crystal, space group, case, method, energy of formation [eV per atom]
Sr2Ag2Pd2ZnGe3, P-4m2, 1 + 1 superlattice, GGA-PBEsol, -0.52
InAl2GaAsPSb2, P1, 1 + 1 superlattice, r²SCAN, -0.37
MgVIrZn, F-43m, -, HSE, -0.29
AlCo2, Fd-3m, -, PET-OMat-S (machine-learned potential), -0.15